Simulation summary

Q: What does HSE06 give for FrBe2BO3F2 (R32)?
A: The theoretical largest eigenvalue gap in the neighborhood of the Fermi level is 7.283 eV and the theoretical energy gap between occupied and unoccupied states is 7.283 eV.